Computed values

a rearranged form of amorphous Ta2O5 with OH, after adsorbing 1.6 HF per nm² (1.27 nm² cell) was studied in r2SCAN+rVV10 (remark: from a provisional projection; one patch of a glass that a learned potential made), where its initial-state average ICOHP of the back bonds to Ta left unbroken, for surface O that gains 1 added H neighbours equals -6.59 eV and its ⟨ICOHP⟩ of intact O–Ta backbonds, after modification, surface O with 1 added H equals -4.23 eV.